Task: estimate the r2SCAN+rVV10 on r2SCAN geometries result for (110) cleavage of BaO3Sn (Pm-3m) (cubic perovskite structure, cut with steps, lateral supercell 5.84 × 8.27 Å) (remark: not checked against measurements; may depend on the slab's thickness).
Answer: relaxed work of separation W_sep for the lowest-energy structure found with r2SCAN (both surfaces combined) 3.27 J m-2

Q: What does r²SCAN give for (101) cleavage of O2Zr (P42/nmc) (tetragonal phase, oxygen-terminated faces on both sides of a cut between planes 1.17 Å apart) (remark: not checked against measurements)?
A: The relaxed work of separation W_sep in the 1×1 surface cell (both surfaces combined) is 2.53 J m-2, the rigid W_sep (both faces together, unrelaxed) is 2.77 J m-2, the ideal cleavage strength (rigid separation) is 24.7 GPa, the displacement jump at peak traction is 0.39 Å and the rigid W_sep per broken bond is 0.99 eV.

Task: estimate the PBEsol on rescaled r2SCAN geometries result for (100) cleavage of Pt3Ti (Pm-3m) (L1₂, split between a mixed Pt+Ti plane and a pure Pt plane 1.96 Å apart) (remark: not checked against measurements).
Answer: relaxed work of separation W_sep in the 1×1 surface cell (both surfaces combined) 4.98 J m-2, rigid W_sep (both faces together, unrelaxed) 5.24 J m-2 and ideal cleavage strength (rigid separation, estimated at the opening where the r2SCAN stress peaks) 36.8 GPa

Task: estimate the r²SCAN result for (10-11) cleavage of Zr (P63/mmc) (cut across the 2.06 Å interlayer gap) (remark: not checked against measurements; r2SCAN probably overstates the clean faces' magnetism).
Answer: relaxed work of separation W_sep in the 1×1 surface cell (both surfaces combined) 3.41 J m-2, rigid W_sep (both faces together, unrelaxed) 3.52 J m-2, ideal cleavage strength (rigid separation) 15.1 GPa, displacement jump at peak traction 0.99 Å and rigid W_sep per broken bond 0.60 eV